Computed values

rev-vdW-DF2 predicts that the band of the rock of CH2 bonded to C and N (mixed with the rock of CH3 bonded to C; the lower in wavenumber of 2 such; 3 modes per cell) at the reacting site after the step O-H* + Hf(NEtMe)4 → O-Hf(NEtMe)3* + HNEtMe on Si(100)-(2×1), with one OH and one H on each dimer, and every OH on the same side of the row (1.2 nm² cell) (remark: the product may have lower forms) has a harmonic wavenumber (intensity-weighted mean) of 776 cm-1.